rhombohedral Zn-Sn-Bi compound ZnSn₂Bi in No. 160, (11-20) surface, 6.5 Å film by DFT (PBEsol) (remark: doubtful) => average DOS within approximately ±0.2 eV of the Fermi level 0.300 states/eV per atom
cubic Tb-Ru-Ga compound TbRuGa₃ in No. 221, Ag on the Ru site, 1 in 6 by r2SCAN meta-GGA (remark: doubtful: the cells may be in different spin or electronic states, so their differences needn't come from the stated change) => average DOS within approximately ±0.4 eV of the Fermi level 0.479 states/eV per atom, spin polarisation near the Fermi level -24.04 %, net μ_spin per cell 35.98 μ_B